[harmonic transition-state theory on r2SCAN+rVV10//rev-vdW-DF2] the reaction SiBrI* → SiBr* + I* on Si-terminated ZrSi2(021) (axes c < a < b) (remark: the same calculation in rev-vdW-DF2 missed its lab check on barriers): log10 of the forward rate constant in s⁻¹ (200 °C) = 10.5, log10 of the forward rate constant in s⁻¹ (300 °C) = 10.9, log10 of the forward rate constant in s⁻¹ (400 °C) = 11.1, log10 of the backward rate constant in s⁻¹ (300 °C, per site at unit coverages) = 1.2
[harmonic transition-state theory on r2SCAN+rVV10//rev-vdW-DF2] reaction Ru(dmbd)(CO)3* → Ru(CH3C(CH2)C(CH2)CH2)(CO)3* + H* on Al-terminated RuAl(100) precovered with 4.3 C2H5 per nm², 1.61 nm² cell, dmbd: 2,3-dimethylbutadiene (remark: the same calculation in rev-vdW-DF2 missed its lab check on clean surfaces' barriers; may be too fast, as any rise to the separated fragments isn't counted): log10 of the forward rate constant in s⁻¹ (200 °C) = -7.3, log10 of the forward rate constant in s⁻¹ (300 °C) = -4.2, log10 of the forward rate constant in s⁻¹ (400 °C) = -2.0, log10 of the reaction probability per collision from the gas (300 °C, if the layer doesn't block it) = -17.0
[harmonic transition-state theory on optB88-vdW//rev-vdW-DF2] CHCHCCHCHCHCC* + O* → CHCHCCCHCHCC* + OH* on Rh(100) (remark: the same calculation in rev-vdW-DF2 missed its lab check on barriers): log10 of the forward rate constant in s⁻¹ (200 °C, per site at unit coverages) = -0.7, log10 of the forward rate constant in s⁻¹ (300 °C, per site at unit coverages) = 1.7, log10 of the forward rate constant in s⁻¹ (400 °C, per site at unit coverages) = 3.4, log10 of the backward rate constant in s⁻¹ (300 °C, per site at unit coverages) = 2.6
[harmonic transition-state theory on optB88-vdW//rev-vdW-DF2] formation of Ru(CO)3* and CH2CHCHCH2* from Ru(CH2CHCHCH2)(CO)3* on the (0001) facet of Ru already carrying 1.9 CH2CHCHCH2* per nm², slab area 1.59 × 10⁻¹⁴ cm² per cell (remark: the same calculation in rev-vdW-DF2 missed its lab check on clean surfaces' barriers; a ligand is bound by another atom than usual; may be too fast, as any rise to the separated fragments isn't counted): log10 of the forward rate constant in s⁻¹ (200 °C) = 2.7, log10 of the forward rate constant in s⁻¹ (300 °C) = 4.5, log10 of the forward rate constant in s⁻¹ (400 °C) = 5.8
[harmonic transition-state theory on RPBE//rev-vdW-DF2] reaction MoO2(acac)2* + O* → MoO2(CH3C(O)CC(CH3)O)(acac)* + OH* on Mo(110) precovered with 9.1 O per nm², 1.75 nm² cell, acac: acetylacetonate (remark: may be too fast, as any rise to the separated fragments isn't counted): log10 of the forward rate constant in s⁻¹ (200 °C, per site at unit coverages) = -4.7, log10 of the forward rate constant in s⁻¹ (300 °C, per site at unit coverages) = -1.6, log10 of the forward rate constant in s⁻¹ (400 °C, per site at unit coverages) = 0.6
[harmonic transition-state theory on RPBE//rev-vdW-DF2] transfer of one oxygen atom from N2O* to the surface, leaving N2*, on Ir(111) initially covered with 1.9 EtCp groups/nm², slab area 1.61 × 10⁻¹⁴ cm² per cell (remark: no saddle was found on the path; the reactant is unbound in this method, so this means little): log10 of the forward rate constant in s⁻¹ (200 °C) = 11.4, log10 of the forward rate constant in s⁻¹ (300 °C) = 11.8, log10 of the forward rate constant in s⁻¹ (400 °C) = 12.0
[harmonic transition-state theory on r2SCAN+rVV10//rev-vdW-DF2] reaction of adsorbed Ni(tmeda)Cl2 with adsorbed Al(CH3)2Cl to give adsorbed Ni(tmeda)Cl and adsorbed Al(CH3)2Cl2 on Al-terminated NiAl(100), tmeda: tetramethylethylenediamine (remark: the same calculation in rev-vdW-DF2 missed its lab check on barriers; the barrier may be far too high, as the path may not begin at the reactant's lowest pose): log10 of the forward rate constant in s⁻¹ (200 °C, per site at unit coverages) = -1.8, log10 of the forward rate constant in s⁻¹ (300 °C, per site at unit coverages) = 0.9, log10 of the forward rate constant in s⁻¹ (400 °C, per site at unit coverages) = 2.8, log10 of the backward rate constant in s⁻¹ (300 °C, per site at unit coverages) = 2.8
[harmonic transition-state theory on RPBE//rev-vdW-DF2] AlBrCl* → AlCl* + Br* step on Al-terminated D0₂₃-ZrAl3(110): log10 of the forward rate constant in s⁻¹ (200 °C) = 10.7, log10 of the forward rate constant in s⁻¹ (300 °C) = 11.0, log10 of the forward rate constant in s⁻¹ (400 °C) = 11.3, log10 of the backward rate constant in s⁻¹ (300 °C, per site at unit coverages) = 10.6
[harmonic transition-state theory on optB88-vdW//rev-vdW-DF2] CH3NHCH* → CH3NHC* + H* on Co/Si-terminated CoSi2(110) (remark: the same calculation in rev-vdW-DF2 missed its lab check on barriers): log10 of the forward rate constant in s⁻¹ (200 °C) = 5.3, log10 of the forward rate constant in s⁻¹ (300 °C) = 6.8, log10 of the forward rate constant in s⁻¹ (400 °C) = 7.9, log10 of the backward rate constant in s⁻¹ (300 °C, per site at unit coverages) = 9.0
[harmonic transition-state theory on rev-vdW-DF2] reaction Mo((CH3)3CN)2(N(CH3)2)2* → Mo(CH3C(CH2)(CH3)N)((CH3)3CN)(N(CH3)2)2* + H* on Si-terminated tetragonal MoSi2(112) precovered with 4.8 CH3 per nm², slab area 1.65 × 10⁻¹⁴ cm² per cell (remark: this method missed its lab check on clean surfaces' barriers; the surface itself rearranges; the layer rearranges into a higher form than its reference, and a lower one may exist; may be too fast, as any rise to the separated fragments isn't counted): log10 of the forward rate constant in s⁻¹ (200 °C) = -19.1, log10 of the forward rate constant in s⁻¹ (300 °C) = -14.5, log10 of the forward rate constant in s⁻¹ (400 °C) = -11.3, log10 of the reaction probability per collision from the gas (300 °C, if the layer doesn't block it) = -28.7
[harmonic transition-state theory on optB88-vdW//rev-vdW-DF2] reaction Hf(N(CH3)2)2(NH3)(Cp)* → Hf(N(CH3)2)2(Cp)* + NH3* on Hf/N-terminated HfN(100) (remark: the same calculation in rev-vdW-DF2 missed its lab check on barriers): log10 of the forward rate constant in s⁻¹ (200 °C) = 11.8, log10 of the forward rate constant in s⁻¹ (300 °C) = 12.2, log10 of the forward rate constant in s⁻¹ (400 °C) = 12.6, log10 of the backward rate constant in s⁻¹ (300 °C, per site at unit coverages) = 2.9
[harmonic transition-state theory on RPBE//rev-vdW-DF2] surface reaction CH2CHCHC_ads → CHCHCHC_ads + H_ads on single-crystal Co(0001): log10 of the forward rate constant in s⁻¹ (200 °C) = 7.8, log10 of the forward rate constant in s⁻¹ (300 °C) = 8.7, log10 of the forward rate constant in s⁻¹ (400 °C) = 9.3, log10 of the backward rate constant in s⁻¹ (300 °C, per site at unit coverages) = 7.6